Simulation summary

Task: estimate the PBEsol result for a palladium dopant on an iridium site (PdIr) in Mg3Y3Ir2Al (P31m) (1 in 6).
Answer: average DOS within approximately ±0.4 eV of the Fermi level 0.649 states/eV per atom

Task: estimate the r²SCAN+SOC result for a titanium dopant on a niobium site (TiNb) (14-fold site) in Nb6CP2 (C2/m) (1 in 18).
Answer: average DOS within approximately ±0.4 eV of the Fermi level 0.429 states/eV per atom

Task: estimate the LDA result for a neutral vacancy on the antimony sublattice (VSb) (next to 2 Ga and 2 In) in In4Ga2As3Sb3 (Pm) (24-atom cell).
Answer: average DOS within approximately ±0.4 eV of the Fermi level 0.206 states/eV per atom

Task: estimate the HISS result for a hafnium dopant on a barium site (HfBa) in BaAuZn2Ga (I4mm) (1 in 5).
Answer: average DOS within approximately ±0.4 eV of the Fermi level 0.365 states/eV per atom